Within HSE06, Mg-site Cd complexed with the Mg vacancy in MgO [Fm-3m] (most stable configuration on the diffusion path) (remark: not checked against measurements) is found to have a V_rel (q = -2, E_F = VBM) of 13.3 Å³ and a V_rel (q = -2, E_F = CBM) of -7.3 Å³.
A C atom (in C2H5O; bonded to 2 H, O and C) of reacted Si(OEt)4 (split into C6H15FO3Si (with F from the slab, with no bond to the surface) and C2H5O (on Si)) on Si(100)-(2×1) with the dangling bond of every dimer atom saturated by one F (at a coverage of 0.85/nm²) was studied in r2SCAN+rVV10 (remark: other products may be lower), where its shortest C–H bond equals 1.09 angstrom, its largest bonded C–H distance equals 1.10 angstrom, its C-O bond distance equals 1.44 angstrom, its length of the C–C bond equals 1.51 angstrom and its z coordinate relative to the highest non-hydrogen atom of the slab without adsorbate equals 1.0 angstrom.
Within HSE06, Ga-site Ca complexed with a native Ga interstitial in hexagonal GaN (most stable configuration of each charge state) (remark: not checked against measurements) is found to have a relaxation volume of the defect with charge 0 of 29.8 Å³, a strain derivative of the formation energy in charge state 0 under tensile biaxial strain in the (001) plane of -383 meV/%, a rate of change of the formation energy with uniaxial-stress tensile strain along [100], q = 0, lowest value over orientations of -185 meV/% and a highest slope of formation energy vs. tensile strain among defect orientations, uniaxial stress along [100], charge 0 of -79 meV/%.
An In atom (neighbours O at 2.01, 2.05, 2.09 and 2.09 Å; nearest metal In at 3.27 Å; 6.77 Å from the defect) at an O vacancy holding one H (charge 0; as H on metal; the missing O was bonded to 2 In and 1 Ga; nearest metals Ga at 2.1 Å, In at 2.4 Å, In at 2.8 Å, In at 3.2 Å and In at 3.5 Å) in non-crystalline In–Ga–Zn oxide with [In]:[Ga]:[Zn] = 10:1:1 was studied in LAK on r2SCAN geometries (remark: not checked against measurements; a learned potential made the glass; it may ionize in a larger cell; the isotropic part lacks core polarization; this form is never the stable one in HSE06), where its isotropic hyperfine interaction with the indium-115 nucleus equals 155 MHz, its principal ¹¹⁵In hyperfine coupling constant of least magnitude equals 150 MHz, its ¹¹⁵In hyperfine interaction along the principal axis of second-strongest coupling equals 151 MHz and its A_max(¹¹⁵In) (hyperfine principal value of largest magnitude) equals 166 MHz.
Pd substituting for Mo in amorphous MoN (arithmetic mean over sites) was studied in RPBE on r2SCAN geometries (remark: not checked against measurements; a learned potential made the glass; sites were chosen for an easy hop of the host's atom), where its migration barrier into a neighboring Mo vacancy equals 0.35 eV.
the reaction AlH3(N(CH3)3)* → AlH3* + N(CH3)3* on Al/Ir-terminated IrAl(110) precovered with 9.8 F per nm² (1.02 nm² cell) was studied in rev-vdW-DF2 (remark: this method missed its lab check on clean surfaces' barriers; the surface itself rearranges; a bond is so stretched that an adsorbate may be little more than its pieces; the layer rearranges into a lower form than its reference; it may split as it lands; the layer has a lower arrangement that the search missed; counts from the reactant's rearranged layer; the search may have missed a lower arrangement of the layer; may include a further rebuilding of the surface; no saddle was found on the path), where its proposed-path barrier height above the adsorbed initial state equals 0.93 eV.
Within r2SCAN, Sn [I41/amd] (tI4 white-tin structure, shear on (010) along [100], others relaxed) is found to have a d(Sn–Sn) (most elongated Sn–Sn bond, shear strain γ = 14%) of 3.082 angstrom, a d(Sn–Sn) (most elongated Sn–Sn bond, shear strain γ = 15.8%) of 3.096 angstrom, a d(Sn–Sn) (most elongated Sn–Sn bond, shear strain γ = 16.2%) of 3.111 angstrom, a d(Sn–Sn) (most elongated Sn–Sn bond, shear strain γ = 16.6%) of 3.257 angstrom and a d(Sn–Sn) (most elongated Sn–Sn bond, shear strain γ = 17.5%) of 3.253 angstrom.
The etch step (*Ge)(*GeH)GeF2 + H2O(g) → (*GeH)GeF2(OH) + *GeH (H2O breaking the Ge-Ge back bond; once the site has reacted with 1 HF) on slab of Ge(110) whose top-layer atoms are each capped with one H (1.36 nm² slab model) was studied in r2SCAN+rVV10 (remark: its k-points omit Γ, so the gap may be too wide), where its slab valence band maximum (VBM) including surface states, relative to vacuum, before reaction equals -5.24 eV and its pre-reaction lowest unoccupied energy level of the slab with respect to vacuum equals -3.19 eV.